DFT results

When an InTe-II(111) slab is calculated with RPBE, the surface energy γ is 0.10 J/m2.
When an antiperovskite Ca3BiN(211) slab is calculated with r²SCAN, the surface energy γ is 1.02 J/m2.
When the (121) surface of Hf5TaGe4 (P4/m) is calculated with r²SCAN, the surface energy γ is 1.89 J/m2.
When the (110) surface of BaAl11 (I41/amd) is calculated with r²SCAN, the surface energy γ is 0.83 J/m2.
We ran r²SCAN on a Ca8Ta11NbO38(101) slab (P2) and found that its surface energy γ is 1.03 J/m2.
When a MgRu5Ga6(123) slab (Immm) is calculated with r²SCAN, the surface energy γ is 1.60 J/m2.
When the (211) surface of SnGe (F-43m) is calculated with RPBE, the surface energy γ is 0.62 J/m2.
We ran r²SCAN on the (102) surface of InAsTe3 (P21/c) and found that its surface energy γ is 0.15 J/m2.
We ran r²SCAN+rVV10 on a MgZnSn2As4(110) slab (I-4) and found that its surface energy γ is 0.78 J/m2.
We ran r²SCAN+rVV10 on the (11-28) surface of YPtAs (P63/mmc) and found that its surface energy γ is 1.35 J/m2.
We ran r²SCAN+rVV10 on the (10-1) surface of Y4N2Te2S (C2/m) and found that its surface energy γ is 0.96 J/m2.
We ran r²SCAN+rVV10 on a CoTe(10-11) slab (P6_3/mmc) and found that its surface energy γ is 0.69 J/m2.